Computed values

CuY2LiSe4(10-17) (R3m, rhombohedral)
functional: r2SCAN meta-GGA
surface formation energy: 0.47 J m-2

RhKTe (P4/nmm, tetragonal)
functional: r²SCAN+rVV10
E_form: -0.49 eV per atom

AlIn8As9(100) (I-4m2, tetragonal)
functional: r²SCAN+rVV10
IP: 5.18 eV

AlCd2LiS4 (P21, monoclinic)
functional: r²SCAN+rVV10
volume: 22.1 Å^3/atom